- (111)-oriented L12 ScPt3 surface: r2SCAN+rVV10 γ_surf 2.3 J m-2
- (101)-oriented TiTaAl6 surface in P4/mmm, tetragonal: r2SCAN γ_surf 2.0 J m-2
- (112)-oriented CuZn7Sn8As16 surface in I-4, tetragonal: r2SCAN γ_surf 0.7 J m-2
- (101)-oriented CoNiPt2 surface in P4/mmm, tetragonal: r2SCAN γ_surf 2.0 J m-2
- (001)-oriented SrSeO3 surface in P21/m, monoclinic: r2SCAN γ_surf 0.3 J m-2
- L10 FePt in P4/mmm, (201) surface: r2SCAN γ_surf 2.2 J m-2
- (10-14)-oriented SrHfSb2 surface in R-3m, rhombohedral: r2SCAN γ_surf 0.5 J m-2
- (30-31)-oriented BaAu4Zn6 surface in P-6m2, hexagonal: r2SCAN γ_surf 0.8 J m-2
- (0001)-oriented NiCu2 surface in P-3m1, trigonal, spin polarisation off: PBEsol γ_surf 1.8 J m-2
- hexagonal diamond Si in P63/mmc, (0001) surface: r2SCAN γ_surf 1.8 J m-2 [experiment: Si (Fd-3m): surface energy 1.23 J/m² ({111} implied)]
- (11-1)-oriented BiIn28Ga3O48 surface in P-1, triclinic: r2SCAN γ_surf 1.0 J m-2
- (100)-oriented RhGa5 surface in I4/mcm, tetragonal: r2SCAN γ_surf 0.9 J m-2
- W2Mo in Fmmm, (113) surface: r2SCAN γ_surf 3.4 J m-2
- (102)-oriented Sb3TeS6 surface in P21/m, monoclinic: r2SCAN+rVV10 (remark: perhaps lowered by a distortion) γ_surf 0.2 J m-2
- realgar (As4S4), (023) surface: r2SCAN+rVV10 γ_surf 0.2 J m-2
- (111)-oriented A15 Nb3Pt surface in Pm-3n, cubic: PBEsol γ_surf 2.7 J m-2